In the lab, undoped OsP4 (r, CdP4 type, P21/c) shows a band gap of 0.4 eV (powder, 300 to 500 K, thermal gap, twice the resistivity activation energy, resistivity vs temperature). According to DFT-HSE06, a substitutional Co impurity at the Os site in α-OsP$_{4}$ [P2$_{1}$/c, #14] (on 1 of 6 sublattice sites) has a computed max. energy gap near E$_{F}$ of 0.592 eV and a computed occupied-unoccupied gap of 0.000 eV. According to r2SCAN+D3(BJ)-ATM, a substitutional Ti impurity at the In site (next to 3 As and 1 Sb) in In$_{8}$As$_{7}$Sb [P$\bar{4}$m2, #115] (on 1 of 16 sublattice sites) has a total magnetization of the cell of 0.926 μB and a maximum local spin moment of 0.813 μB. At the DFT-HSE06 level, Zr$_{3}$TiNb$_{3}$N$_{8}$ [R$\bar{3}$m, #166] shows a DOS near E$_{F}$ (about ±0.4 eV) of 0.287 states/eV per atom. According to DFT-HSE06, a neutral Rh-on-Co antisite in SrRhCoSi2 [I-4m2] (25-atom cell, from the pure elements) (remark: doubtful: it includes the strain energy of another functional's geometry) has a ΔE$_{f}$ of -2.0 eV.